Simulation summary

a free-standing (101) film of 5 cation layers cut from tetragonal (P42/nmc) Hf0.5Zr0.5O2, indexed on a 3.6 × 3.6 × 5.2 Å cell, Hf and Zr in alternate planes, with 2 H2O taken up on each face per 45 Å² cell
functional: PBEsol on r²SCAN+rVV10 geometries
remark: not checked against measurements; it may have no barrier to the lower form; only metastable
relative energy (references: bulk monoclinic P21/c and free H₂O, 0 K): 180.8 meV per cation

isolated slab with 5 metal-atom layers built from bulk P21/c HfO₂ in the (111) orientation, with 6 H2O taken up on each face per 49 Å² cell
functional: PBEsol on r²SCAN+rVV10 geometries
remark: not checked against measurements
relative energy (references: bulk monoclinic P21/c and free H₂O, 0 K): -225.5 meV per cation

substrate-free ZrO₂ film with a thickness of 6 cation layers, cut parallel to the (010) plane of the polar Pca21 crystal, polar axis c, with 1 H2O taken up on each face per 27 Å² cell
functional: LDA on r²SCAN+rVV10 geometries
remark: not checked against measurements
relative energy (references: bulk monoclinic P21/c and free H₂O, 0 K): 223.1 meV per cation
parent-crystal ΔE vs. bulk monoclinic (P21/c): 40.1 meV per cation